First-principles data

* reconstructed fluorinated rutile TiO2(110) bearing terminal and bridging F, with 3.5 O/nm² each substituted by 2 F, removal of one surface atom as TiF4(g), simulation cell with a 1.15 nm² cross-section parallel to the surface: RPBE//r2SCAN+rVV10 (remark: not checked against measurements; a rebuilt layer, which a real surface needn't reach; an upper bound; sensitive to the slab's thickness) removal energy (at the easiest site found, with any ligands taken from the surface) 0.88 eV
* F on O's site in amorphous In-Ga-Zn oxide (In:Ga:Zn = 2:1:2), at an O site originally bonded to Zn at 1.88 Å, Ga at 2.07 Å, In at 2.16 Å, In at 2.34 Å: HISS (remark: a learned potential made the glass; not checked against measurements; one site in one model) Fermi level, counted upwards from the conduction band minimum, at which the ion takes two electrons and parts into a neutral O vacancy and a distant ion (charge +1) 0.62 eV
* InGaZnO4, O primary knock-on atom (PKA), layered, Ga/Zn-ordered structure, axes b < a < c, bonded to 3 In and 1 Zn, 182-atom cell at 0 K, kicked along [-0.74 1 -0.52], 51° from pointing at a bonded neighbour, on a line that passes 0.7 Å from the Ga atom 3.8 Å ahead, one trajectory after a recoil of 17.2 eV: r2SCAN meta-GGA (remark: not checked against measurements; may depend on the k-points and the cell's size) energy stored in the relaxed damage 5.89 eV
* amorphous Si2N2O terminated with 1.7 NH2, 3.4 OH and 3.4 NH groups per nm², etch step (*NH)(*O)Si(OH)2 + H2O(g) → (*NH)Si(OH)3 + *OH (H2O breaking the Si-O back bond; once the site has reacted with 1 H2O), Si site, reactant r(Si-O) = 1.62, 1.63, 1.66 Å and r(Si-N) = 1.71 Å, rupture of the 1.66 Å bond, A_cell = 1.18 nm²: transition-state theory on r2SCAN+rVV10 (remark: this method missed its lab check on barriers; its edge-sharing tetrahedra may be unusually reactive; one patch of a glass that a learned potential made; one site of one small amorphous model; the surface is metastable, as it has a lower form) log10 of the rate of crossing the barrier in s⁻¹ (from the gas at 1 Torr, per free site, 250 °C) -10.5, log10 of the rate of crossing the barrier in s⁻¹ (from the gas at 1 Torr, per free site, 600 °C) -5.4, log10 of the rate constant of crossing the barrier in s⁻¹ (from the adsorbed state, 25 °C) -21.2, log10 of the rate constant of crossing the barrier in s⁻¹ (from the adsorbed state, 250 °C) -6.8, log10 of the rate constant of crossing the barrier in s⁻¹ (from the adsorbed state, 600 °C) 0.8
* a-InGaO (In:Ga = 1:2), O atom (bonded to 2 In and 1 Ga at 1.84 to 2.13 Å) (the lower in coupling of 2 such), quenched, defect-free, sample ID 8: HSE06 on r2SCAN geometries (remark: such values missed their lab check; a learned potential made the glass) quadrupole coupling C_Q of ¹⁷O 5.81 MHz
* Si0.5Ge0.5(100)-(2×1), with one H on each dimer atom, then modified (added O: 3.3 per nm²), recoil ejection of SiO2 from the surface, kick along the outward normal to the group SiO2 as a whole with ligands that it shared with its neighbours, which has 1 Si-Ge, 1 Si-O and 2 O-Si bonds to the surface and whose Si lies 2.69 Å below the highest atom, 1.22 nm² cell at 0 K: r2SCAN meta-GGA (remark: Bader's method divides the host's own bonds unreliably) Bader charge of the kicked Si (before the kick) 2.57 e, mean Bader charge of the Ge bonded to it (before the kick) 0.02 e, mean Bader charge of the Si bonded to it (before the kick) 1.71 e
* sublimation Al2(NMe2)4(Me)2(s) → Al2(NMe2)4(Me)2(g), hypothetical molecular crystal isostructural with the Ga analogue, space group P21/c, 4 f.u. per primitive cell, ordered approximation to a disordered crystal: r2SCAN-D4//rev-vdW-DF2 (remark: the same calculation in rev-vdW-DF2 missed its lab check on differences between like compounds) sublimation enthalpy at 298 K 94.0 kJ/mol
* rs-CaO (16-f.u. supercell, 2 Ca replaced with Zn), one quasi-random cell, stress-free, space group Fmm2, pseudocubic axes a ≤ b ≤ c: GGA-PBEsol (remark: the same calculation in r2SCAN+rVV10 missed its lab check; functionals disagree on whether it's polar; the cell is polar, so this may be a frozen ferroelectric's response) soft-mode frequency along a 53 cm-1, soft-mode frequency along b 39 cm-1, soft-mode frequency along c 39 cm-1, soft-mode share of the ionic permittivity along a 0.19, soft-mode share of the ionic permittivity along b 0.56, soft-mode share of the ionic permittivity along c 0.56
* vacant O site in amorphous In–Zn oxide (In:Zn = 1:2), Fermi level at the conduction band edge, relative to ½O2: HSE06 hybrid DFT (remark: a learned potential made the glass; not checked against measurements) standard deviation over samples of the formation energy at the most stable site (charge +2) 0.24 eV
* SiC (F-43m), Cu on Si's site at the Si core of the Lomer edge dislocation, Burgers vector 1/2⟨110⟩, line along ⟨110⟩, glide plane (001), core structure: 5/7 ring, one defect per 12.3 Å of line: dielectric-dependent r2SCAN hybrid on r2SCAN geometries (remark: the same calculation in r2SCAN missed its lab check in Si; the crystal between the cell's cores is strongly sheared) binding energy to the dislocation (positive if they attract, Fermi level at mid-gap, charge -1 at the core and 0 in the bulk) 1.24 eV
* transition structure for forming Sn(CH2)(CH3)3 and NH3 from Sn(CH3)4 and NH2 by gas-phase abstraction, S = 1/2 pathway: ωB97X-D3(BJ) magnitude of the imaginary frequency 1816 cm-1, total Hirshfeld charge on the first reactant's atoms 0.06 e, net spin population on the first reactant's atoms 0.48
* aqueous complexation of [VO(OH)3] by C4H6O6 to produce [VO(C4H4O6)(OH)(H2O)2], ligand, in any protonation state: L-tartrate: PBE0-D3(BJ)/SMD//B3LYP-D4 with no outer waters (remark: not checked against measurements, and ωB97M-V/SMD's mean absolute error on binding constants is 9.3 log units) log10 of the equilibrium constant at 25 °C -2.6
* PtAl2 (Fm-3m), dissolved Cu, rich limits set by the pure elements or spontaneous vacancies, ignoring other compounds: r2SCAN meta-GGA (remark: this method missed its lab check) equilibrium activation energy of diffusion by Al vacancies, from its most stable site (Pt-rich) 1.97 eV, equilibrium activation energy of diffusion by Al vacancies, from its most stable site (Al-rich) 5.50 eV
* Al7BN8 (Cm), Pt on B's site, an ordered alloy: r2SCAN with HSE06 band edges (remark: spin-orbit coupling matters here, and is left out; less sure for a partly filled d or f shell; a charge may not be stable; an unsure finite-size correction; the host's gap may be too narrow) transition level above valence band (+3/+2) 0.04 eV, transition level below conduction band (+3/+2) 5.04 eV
* zinc-blende GaAs (F-43m, cubic), B_Ga–V_As pair, charge +3, atom: Ga with 3 As at 2.39 Å, 3.0 Å from the defect: r2SCAN ΔSCF (remark: such values missed their lab check, which had only other elements; one k-point can split like atoms by about 0.3 eV) initial-state part of the Ga 2p shift (relative to the perfect crystal) 1.19 eV
* baddeleyite-type HfO2, Zr_Hf–H_i pair, charge 0, spin 1/2, about C1 symmetry, nucleus: Zr with 7 O at 2.14 to 2.25 Å and 1 H at 2.34 Å, part of the defect and with the most spin: HSE06 hybrid DFT (remark: not checked against measurements; this charge is never the stable one) quadrupole coupling eQVzz/h of ⁹¹Zr 19.1 MHz, field-gradient asymmetry η 0.67
* GaN(0001), with three F for every four top Ga atoms, reaction Ga(NMe2)* + F* + HNMe2(g) → Ga(NMe2)2* + HF(g) at a top Ga atom (originally bonded to 3 N and 3 F), 1.40 nm² cell: r2SCAN+rVV10 (remark: not checked against measurements; a state may be metastable; the polar slab has an unscreened field) reaction energy of the ligand's uptake 0.36 eV
* amorphous oxide with a metal composition of In:Ga:Zn = 4:1:1, O atom (bonded to 3 In and 1 Zn; 3.79 Å from the defect) at interstitial H (charge +1; as a hydroxyl; nearest metals Zn at 2.4 Å, Zn at 2.5 Å, In at 2.6 Å, Ga at 2.6 Å and Ga at 2.8 Å): LAK on r2SCAN geometries (remark: such values missed their lab check; a learned potential made the glass) quadrupole coupling C_Q of ¹⁷O 2.80 MHz
* amorphous oxide with a metal composition of In:Ga:Zn = 2:3:1, In atom (bonded to 5 O and 1 H; to 5 O without the defect; 1.95 Å from the defect) at interstitial H (charge -1; as H on metal; nearest metals Ga at 1.9 Å, In at 1.9 Å, Ga at 3.0 Å, Ga at 3.2 Å and Ga at 3.3 Å): r2SCAN meta-GGA (remark: such values missed their lab check, which had only other elements; a learned potential made the glass; usually not the lowest form at this charge) quadrupole coupling C_Q of ¹¹⁵In 212 MHz, field-gradient asymmetry η 0.75
* Al–ligand bond cleavage in Al(CH3CH(CH2)CH3)2* yielding Al(CH3CH(CH2)CH3)* and CH3CH(CH2)CH3* on the Al/Ru-terminated RuAl(110) slab: optB88-vdW//rev-vdW-DF2 (remark: this method puts whole depositions too far uphill) reaction energy (each species adsorbed separately) -0.20 eV
* interstitial hydrogen near the interface between amorphous Y2O3 and the underlying amorphous SiO2, z = 1.3 Å into a-SiO2 (z = 0 at interface 1), nearest bonded atoms 1 O at q = +1 and 1 Si at q = -1, εF = ε_VBM of a-Y2O3, μ set by molecular H2: r2SCAN meta-GGA (remark: one site in one model; not checked against measurements) formation energy (charge +1) -2.28 eV, formation energy (charge 0) 2.37 eV
* Al_Zr defect near the interface between amorphous ZrO2 and the amorphous Al2O3 beneath it, 1.3 Å into the amorphous ZrO2 from interface 1, at a site bonded to 7 O, Fermi level at the VBM of amorphous ZrO2, against fcc Al and hcp Zr: r2SCAN meta-GGA (remark: one site in one model; not converged with the cell's size; not checked against measurements) formation energy (charge +2) 2.69 eV, formation energy (charge +1) 2.97 eV, formation energy (charge 0) 4.43 eV
* the gas-phase protolysis InCp + CH3SH → In(CH3S) + CpH: ωB97X-D3(BJ) In-C distance (reacting bond in the first reactant) 2.59 Å, In-C Mayer bond order (reacting bond in the first reactant) 1.35, Hirshfeld charge on the In in the first reactant 0.23 e, H-S distance (reacting bond in the second reactant) 1.34 Å, H-S Mayer bond order (reacting bond in the second reactant) 0.98
* amorphous Al2O3 with a surface OH density of 7.2 nm⁻², Si atom (in SiH3; bonded to 3 H, and to O of the surface) of the adsorbed product of the step O-H* + SiH3(NiPr2) → O-SiH3* + HNiPr2, adsorbate coverage of 0.90 per nm²: r2SCAN+rVV10 (remark: one small patch, and a learned potential made the glass; the surface is metastable, as it has a lower form; the product may have lower forms) shortest bond length Si-H 1.48 Å, longest bond length Si-H 1.50 Å, bond length Si-O (to the surface) 1.61 Å, height above the adsorbate-free surface's top heavy atom 0.2 Å
* Cu2O (Pn-3m, cubic), Na_Cu–Zn_Cu pair, charge -1, atom: O with 3 Cu at 1.84 to 1.91 Å, 1 Zn at 2.05 Å and 1 Na at 2.48 Å, 2.1 Å from the defect: HSE06 ΔSCF on r2SCAN geometries (remark: such values missed their lab check) core-level O 1s binding-energy shift (relative to the perfect crystal) -1.17 eV
* bare Mo(110) surface, band of the umbrella of CH3 bonded to three Mo (mixed with the antisymmetric deformation of CH3 bonded to three Mo; one mode per cell) at the reacting site after the step InMe3 → InMe2* + Me*, cell covering 1.1 square nanometres: r2SCAN+rVV10 (remark: such values missed their lab check in r2SCAN+rVV10; the product may have lower forms) harmonic wavenumber 1240 cm-1, harmonic wavenumber with D in place of H 917 cm-1
* Si30B8O72 glass (a borosilicate with cation ratio B:Si = 4:15), one HF molecule: transition-state theory on r2SCAN+rVV10 (remark: not checked against measurements; the glass is a bond-switching model; may hold only below about 10^3 Pa; uncertain by an order of magnitude or more; a real film may be far more permeable; in some cells one of the path's saddles is unconfirmed, so the barrier may be too low) log10 of the permeability in mol/(m s Pa) (dilute gas, 25 °C, median over 5 cells) -15.6
* a single Co adatom on bare NiAl(110): r2SCAN+rVV10 distance to the nearest Ni atom (at the easiest hop's saddle) 2.22 Å, height above the clean surface's outermost atom (at the easiest hop's saddle) 1.69 Å, Bader charge (at the easiest hop's saddle) -0.24 e, magnitude of its Hirshfeld spin moment (at the easiest hop's saddle) 2.03 μB
* C11b-WSi2 (114)[1-10] STGB with interstitial F, Γ = 1/0.82 atoms/nm²: GGA-PBEsol (remark: not checked against measurements; on the faces it's nearly two separate defects) Rice-Wang change in the work of separation per solute atom (negative if embrittling) (solute at its most stable site on either fracture surface) -4.19 eV
* bare Ir(111) surface, band of the Mo-Cl stretch of Cl bonded to Ir and Mo (one mode per cell) at the reacting site after the step MoO2Cl2 → MoOCl2* + O*, cell covering 1.0 square nanometres: GGA-PBEsol (remark: the product may have lower forms) mean length of the stretching bonds 2.317 Å
* TaAs (I41md), free-standing 1.17 nm thick (001) film, 8 atomic layers, unlike faces with the top one Ta-terminated, with 8.4 O atoms/nm² adsorbed in an ordered layer on the top face, 300 K, current along the less conductive in-plane <100> axis: r2SCAN meta-GGA (remark: not checked against measurements; for the clean film: a lower magnetic state may have been missed; for the clean film: magnetic here, unlike the bulk, perhaps spuriously) ratio to the clean film's ballistic conductance (along the same crystal direction) 1.27
* Ti2AlC (P63/mmc, hexagonal), point defect F_i, P_HF = P_H2 = 1 bar, solid solution only, compounds not considered: RPBE on rescaled r2SCAN geometries (remark: not checked against measurements) log10 of the solubility in F atoms per host atom (100 °C) -5.5, log10 of the solubility in F atoms per host atom (400 °C) -5.1, log10 of the solubility in F atoms per host atom (800 °C) -4.8